DFT results

According to EAM (force field), the (10-11) surface of Co2PdNi2 (R-3m) (4.4 Å film) has a surface energy of 1.94 J/m2.